First-principles data

Mg2 O4 Si1 [#36], substitutional Ti impurity at the Si site, 1 out of 10 / HSE06 / substitution energy -1.17 eV
hexagonal TaSi2, substitutional Re impurity at the Ta site, 1 out of 18 / HSE06 (remark: doubtful: it includes the strain energy of another functional's geometry) / substitution energy 0.75 eV
Cd1 Cs2 Mg1 P2 [#115], substitutional In impurity at the Cd site, 1 out of 8 / r2SCAN / substitution energy 0.71 eV
SbAsTe3 [Pnma], Bi substituting for Te (next to 1 As and 2 Sb), 1 in 24 / rVV10 / substitution energy 0.64 eV
BaGe2 [Pnma], Si substituting for Ge (site 1 of 3), 1 in 32 / rev-vdW-DF2 (remark: doubtful: it includes the strain energy of another functional's geometry) / substitution energy 0.36 eV
hexagonal MnCoGe [P63/mmc], Pb substituting for Mn, 1 in 12 / SevenNet-l3i5 (machine-learned potential) / substitution energy 2.76 eV
Zr3Nb2CN4 [Cm], Hf substituting for Nb (next to 3 C and 3 N), 1 in 6 / r2SCAN / substitution energy -1.22 eV
orthorhombic CaTiO3, substitutional Zr impurity at the Ti site, 1 out of 8 / r2SCAN / substitution energy -0.40 eV
C54 TiSi2 [#70], substitutional Ag impurity at the Si site, 1 out of 24 / PET-OMat-S (machine-learned potential) / substitution energy 1.91 eV
thortveitite-type Sc2Ge2O7 [#12], substitutional Ru impurity at the Ge site, 1 out of 6 / r2SCAN / substitution energy 4.03 eV
rock-salt ScN [Fm-3m], Re substituting for Sc, 1 in 16 / r2SCAN (remark: doubtful) / substitution energy 4.47 eV
Ge1 O3 Zn1 [#62], substitutional Pt impurity at the Ge site, 1 out of 8 / r²SCAN+rVV10+SOC / substitution energy 3.78 eV